Computed values

compound, space group, case, method, remark, result
the reaction 3 MoBr4(g) + 7/2 SiH2I2(g) → Mo3Si(s) + 5/2 SiBr2(g) + 7 HBr(g) + 7 I(g), -, -, RPBE//rev-vdW-DF2, "this method missed its lab check, putting depositions too far uphill", reaction energy (electronic) 13.08 eV; Gibbs free energy change at 200 °C for gaseous reactants and products each at 1 bar 7.60 eV; Gibbs free energy change at 300 °C for gaseous reactants and products each at 1 bar 6.50 eV; Gibbs free energy change at 400 °C for gaseous reactants and products each at 1 bar 5.42 eV
4H-SiC, P63mc, "Rh on Si's site, 4H polytype, hexagonal (h) Si site, charge +1, no free-carrier scattering, 1e20 defects/cm³, averaged over directions", r2SCAN + T-matrix and Boltzmann transport, this method missed its lab check on dopants that give free carriers; the defect's scattering is probably a little low, relative decrease in lattice thermal conductivity κ_L at room temperature 60 %; 300 K thermal resistivity rise due to defects 3.5 m K/kW
"Ta(NMe2)5 adsorbed on Ge(100)-(2×1), with one Cl on each dimer atom", -, "coverage 0.78 × 10¹⁴ cm⁻², molecular state", RPBE-D3//r2SCAN+rVV10, "not checked against measurements; the gap nearly closes, so it's sensitive to the cell and method", binding energy to the surface (negative if bound) -0.71 eV
"NiAl(110) slab, initially bare, with F surface coverage of 1.1 atoms per square nanometre", -, "reaction F(g) → F(surface), A = 0.92 nm² per surface cell", rev-vdW-DF2//r2SCAN+rVV10, r2SCAN+rVV10 missed its lab check, mean differential reaction energy over the range from zero to this coverage -4.86 eV
decomposition of surface-bound Al(CH3)I to surface-bound AlI and CH3 on aluminum-terminated Al3Ta(110), -, -, harmonic transition-state theory on r2SCAN+rVV10//rev-vdW-DF2, the same calculation in rev-vdW-DF2 missed its lab check on barriers; the surface itself rearranges; the saddle has no imaginary mode on a rigid slab, log10 of the reverse reaction rate per site in s⁻¹ at unit coverages and 300 °C 11.0
the Sc adatom on Al/Sc-terminated L12 Al3Sc(100), -, "ideal cut, lowest-energy termination", PBEsol, not checked against measurements; uses lower magnetic states in which it wasn't relaxed, effective formation energy with chemical potentials set by the stoichiometric bulk crystal at 300 °C 2.62 eV
the reaction Ru(Me-amd)2(CO)2(g) + 3 [Al(N(CH3)2)3]2(g) → RuAl6(s) + 2 CH3CHNCH3(g) + 9 HN(CH3)2(g) + 9 CH3NCH2(g) + CH2NH(g) + HCN(g) + 2 CO(g), -, "Me-amd: N,N'-dimethylacetamidinate", RPBE//rev-vdW-DF2, "this method missed its lab check, putting depositions too far uphill", reaction energy (electronic) 14.66 eV; Gibbs free energy change at 200 °C for gaseous reactants and products each at 1 bar -2.74 eV; Gibbs free energy change at 300 °C for gaseous reactants and products each at 1 bar -6.05 eV; Gibbs free energy change at 400 °C for gaseous reactants and products each at 1 bar -9.33 eV
rutile TiO2 with 2 Sc for Ti and 2 interstitial Li in 8 formula units, -, "lowest arrangement found, stress-free, space group C2, the ideal rutile cell's axes a ≤ b, single domain at 0 K and fixed strain", PBEsol, "the same calculation in r2SCAN+rVV10 missed its lab check; the cell is polar, so this may be a frozen ferroelectric's response; undoped rutile TiO2 comes out much too soft", lowest principal static dielectric constant 27.2; second-largest eigenvalue of the total (electronic + ionic) dielectric tensor 67.7; largest eigenvalue of the static dielectric tensor 81.2
cubic yttrium(III) oxide, -, "V_{O}, total magnetic moment 0 μB for q = 0 and 1 μB for q = -1", r2SCAN, such energies were too low in their lab check, Franck-Condon photoionization energy for electron release from charge -1 0.86 eV
Nb5Ga13, #65, "geometry optimized at the r²SCAN level, axis convention c < a < b", LAK + Boltzmann transport with a constant mean free path, the same calculation in r2SCAN missed its lab check; so anisotropic that a polycrystal's value can lie far from the mean, apparent charge-carrier density from the modulus of the mean Hall constant at 295 K 0.794 ×10²² cm⁻³; μ_H/λ at 295 K (mean free path λ in nm) 2.79 cm2/V·s
gaseous AlI3, -, at 10 Pa with 100 Pa N2 as the bath gas, unimolecular rate theory on CCSD(T)//PBE0-D3(BJ), the same calculation in ωB97M-V missed its lab check on main-group rates; faster routes may be missing, "upper bound on the total one-step unimolecular decomposition rate constant, as log10(k/s⁻¹), at 100 °C -31.8; upper bound on the total one-step unimolecular decomposition rate constant, as log10(k/s⁻¹), at 200 °C -21.9; upper bound on the total one-step unimolecular decomposition rate constant, as log10(k/s⁻¹), at 300 °C -16.1; upper bound on the total one-step unimolecular decomposition rate constant, as log10(k/s⁻¹), at 400 °C -12.0"
clean Rh(111) surface, -, "O atom (bonded to 3 Rh of the surface) of reacted N2O (split into N2 (on Rh) and O (on Rh)), adsorbed at an areal density of 1.01/nm²", r2SCAN on r2SCAN+rVV10 geometries, other products may be lower, "Bader charge on O in the ground state -0.75 e; Q_Bader of O (final state, incl. core-hole charge) -0.62 e; adsorbate's uptake of Bader electrons in response to core ionisation (overstates the charge transfer) 0.87"
an O vacancy in amorphous In-Ga-Zn oxide (In:Ga:Zn = 4:2:3), -, 168-atom sample no. 1, HISS + transition-state theory with r2SCAN prefactors, a learned potential made the glass; not checked against measurements, "log10 D (cm²/s) at 100 °C, q = +2 -26.2; log10 D (cm²/s) at 200 °C, q = +2 -20.6; log10 D (cm²/s) at 300 °C, q = +2 -17.0; log10 D (cm²/s) at 400 °C, q = +2 -14.4"
gas-phase reaction NiMe2(cod) → NiMe2 + cod, -, "cod: 1,5-cyclooctadiene", a collision-limit estimate on CCSD(T)//PBE0-D3(BJ), not checked against measurements; a ground state's spin is unsure; a large T1 diagnostic, "log10 k_∞ (s⁻¹), upper bound, 200 °C -4.2; log10 k_∞ (s⁻¹), upper bound, 300 °C 0.2; log10 k_∞ (s⁻¹), upper bound, 400 °C 3.2"
thermal Ir ALD on Ir(111) (Ir(acac)3 + N2O), -, "doses: 10 Pa for 2 s then 100 Pa for 10 s, with 5 s purges, acac: acetylacetonate", a mean-field microkinetic model on rev-vdW-DF2 (worse than guessing on published processes), "this model missed its lab check; the model has no sink for the precursor's carbon, so any that stays limits growth; rests on which adsorbates are assumed to crowd each other; the precursor may go on decomposing, so the real window may end far lower; the film may be impure", "lowest deposition temperature within the ALD window, scanned from 50 to 400 °C 250 °C"
an isolated pair of neutral N and O atoms, -, "lowest electronic state found, classical scattering by the repulsive part of the potential, by centre-of-mass energy", scalar-relativistic CCSD(T), not checked against measurements, diffusion cross section at 100 eV 1.14 Å²; diffusion cross section at 300 eV 0.658 Å²; diffusion cross section at 1000 eV 0.264 Å²; diffusion cross section at 3000 eV 0.0884 Å²
dissociation of Al(N(CH3)2)Cl* into Al(N(CH3)2)* and Cl* on Al/Co-terminated CoAl(110), -, -, r2SCAN+rVV10//rev-vdW-DF2, the same calculation in rev-vdW-DF2 missed its lab check; the slab's lower magnetic state isn't used, "forward barrier E_a,fwd, referenced to the adsorbed reactant 0.36 eV"
antipolar orthorhombic (Pbca) ZrO2 with Ti on 6.25% of the cation sites, -, "clamped to the polar phase's (001) plane at 0% biaxial strain, in its own lowest orientation, one quasi-random Zr30Ti2O64 cell", r2SCAN+rVV10, -, mean atomic charge of Ti from Bader analysis 2.36 e; mean atomic charge of Zr from Bader analysis 2.69 e; mean atomic charge of O from Bader analysis -1.33 e
gas-phase reaction e + GaFI2 → GaI2 + F⁺ + 2e, -, -, PBE0-D3(BJ)//ωB97X-D3(BJ), not checked against measurements, reaction threshold energy from thermochemistry at 0 K 22.29 eV
"hydrogenated silicon nitride glass (SiN:H, H atomic fraction 20%) represented by Si44N62H26", -, "one H2 molecule, static structure, most stable location in one simulation box, center-to-nearest-atom distance in undisturbed glass: 2.37 Å, shortest H···H contact: 2.38 Å", r2SCAN+rVV10, the glass is a bond-switching model, q_Bader(molecule) -0.01 e; molecular bond length d 0.749 Å; max. atomic displ. (host atoms) 0.03 Å; host strain energy 0.00 eV
bare Cu(100) surface, -, "ordered monolayer of the phosphonic acid C18H39O3P (R-PO(OH)2 → RPO3* + H2, R = octadecyl), 5.26 × 10¹⁴ molecules/cm², 2 per cell", rev-vdW-DF2, this kind of calculation missed its lab check; such changes were mostly too negative, work function difference (coated minus uncoated) 0.31 eV
hafnium zirconate, #7, "Ti_{Hf}, polar orthorhombic phase, Hf and Zr in alternate (001) planes, charge -2, spin 1, about C1 symmetry, nucleus: Hf with 7 O at 2.06 to 2.23 Å, 3.46 Å from the atom with the most spin", DD-PBE0 on HSE06 geometries, hardly checked against measurements for such a metal; the isotropic part lacks core polarization, isotropic hyperfine coupling constant of ¹⁷⁷Hf 4.20 MHz; ¹⁷⁷Hf anisotropic hyperfine parameter b (A∥ = a + 2b) -0.16 MHz
elemental silicon, -, "Sn_{Si}–Si_{i} center, spin-polarized, total moment 1 μB at charge state +1 and 0 μB at charge state 0, not the lowest-energy structure but a metastable one at charge state +1", DD-r2SCAN, one charge is never the lowest (negative U); it has rearranged away from the named sites; the pair isn't bound at some charges, total mass-weighted distortion ΔQ (+1/0) 8.88 amu^½ Å; ΔR_max between charge states +1 and 0 1.28 Å
"antipolar o-ZrO2 (100) film (Pbca, freestanding, 2 cation layers thick)", -, "Miller indices referred to a 10.1 × 5.3 × 5.1 Å cell, clean surface", one-shot HSE06 on r2SCAN+rVV10 orbitals and geometries, this method missed its lab check; the k-mesh can miss a band edge, mean bulk-based ionization potential (IP) of the top and bottom surfaces 8.05 eV
gas-phase dissociative electron attachment e⁻ + InEt(hmds) → InEt + hmds⁻, -, hmds: bis(trimethylsilyl)amido, PBE0-D3(BJ)//ωB97X-D3(BJ), not checked against measurements, reaction threshold energy from thermochemistry at 0 K -0.36 eV
"orthorhombic antipolar HfO2 (space group No. 61, Pbca) containing beryllium on 6.25% of its cation sites and charge-balancing oxygen vacancies on 3.12% of its O sites", -, "zero external stress, random alloy modelled by one Hf30Be2O62 SQS", r2SCAN+rVV10, -, mean atomic charge of Be from Bader analysis 1.76 e; mean atomic charge of Hf from Bader analysis 2.73 e; mean atomic charge of O from Bader analysis -1.38 e
asymmetric 40.5° grain boundary (5 -14 3)/(-5 -13 6) (Σ23) in bcc Mo, -, -, RPBE, not checked against measurements, grain boundary energy (γ_gb) 1.89 J m-2
L10 PtZn, -, -, LAK, not checked against measurements, "(ρ₀λ)_a, constant mean free path 12.7 ×10⁻¹⁶ Ω m²; ρ₀λ product along c (constant mean free path approximation) 8.08 ×10⁻¹⁶ Ω m²; orientation-averaged ρ₀λ figure of merit in the constant-mean-free-path approximation 10.7 ×10⁻¹⁶ Ω m²"
RuAl, Pm-3m, "in shear on (110) along [1-11], other stresses relaxed", r2SCAN, past the first instability in r2SCAN, true stress in shear at 21% strain 18.1 GPa; true stress in shear at 24.5% strain 19.1 GPa; true stress in shear at 28% strain 18.7 GPa
bare alpha-Al2O3 (0001), -, "surface Al atom (bonded to 3 O, and to As of the adsorbate; 0.2 Å above the adsorbate-free surface's top heavy atom) beside intact adsorbed AsH3, adsorbed at an areal density of 0.73/nm²", HSE06 ΔSCF on r2SCAN+rVV10 geometries, "its lab check passed, but had no case like this", Al 2p3/2 CLS relative to the substrate component -0.14 eV
"initially bare diamond(100), with symmetric dimers (2×1), after adsorbing 23.7 O per nm²", -, "removal of one surface atom as CO(g), 1.01 nm² cell", r2SCAN+rVV10, "not checked against measurements; a rebuilt layer, which a real surface needn't reach; an upper bound; r2SCAN+rVV10's magnetism here may be an artefact", "ΔE_removal at the most favorable site found, with any ligands drawn from the surface 3.03 eV"
alpha-quartz silicon dioxide, -, "P_{Si}–P_{Si} center, charge +1, spin 1/2, about C1 symmetry, nucleus: O with 1 P at 1.60 Å and 1 Si at 1.64 Å, 1.6 Å from the atom with the most spin", HSE06, this charge is never the stable one, isotropic ¹⁷O HFCC -105 MHz; ¹⁷O axial hyperfine parameter b with A∥ = a + 2b -26.2 MHz; ¹⁷O nuclear quadrupole coupling e²Qq/h -6.38 MHz; asymmetry parameter η 0.36; spin density integrated over the atom's Voronoi cell 0.149 electrons; net s-electron spin within the atom's projector augmented-wave sphere 0.012 electrons